Within PBEsol, a two-dimensional crystal of Mg3Br4Cl2 (remark: doubtful: the cell and its end members may not have kept one structure) is found to have a ΔE_mix vs. isostructural 2D MgCl2 and 2D MgBr2 of 2.524 meV per atom.

Within PBE, antimony-site selenium (Se_Sb) in β-AgMgSb (P4/nmm, No. 129) (substituted fraction x = 1/8) is found to have a substitution energy of -0.88 eV.

The (110) facet of bcc Mo (19.9 Å thick film) was studied in spline MEAM (force field), where its surface energy γ equals 2.62 J m⁻². In the lab, Mo (bcc, Im-3m) shows a mean surface energy of 2.2 J/m².

Germanium-site antimony (Sb_Ge) in ordered Ge0.125Si0.875 (P-42m, No. 111) (doped at 1 in 4, biaxially strained by -2.25% in the (001) plane) was studied in SevenNet-0 (machine-learned potential), where its substitution energy equals 0.48 eV.

The (001) surface of orthorhombic MnP (Pnma) (11.7 Å film) was studied in PBE, where its density of states within about 0.2 eV of the Fermi energy equals 0.562 states/eV per atom, its spin polarization around the Fermi energy equals -35.81 % and its highest spin magnetic moment among all atomic sites equals 2.195 μB.

Within r2SCAN, PdSi (P2_13, No. 198) is found to have a density of states within about 0.4 eV of the Fermi energy of 0.356 states/eV per atom.

Within WC, WMoGe2Si2 (Amm2, No. 38) is found to have a density of states within about 0.4 eV of the Fermi energy of 0.202 states/eV per atom.

Within PBEsol, SiC (C2, No. 5) is found to have a density of states within about 0.4 eV of the Fermi energy of 0.196 states/eV per atom.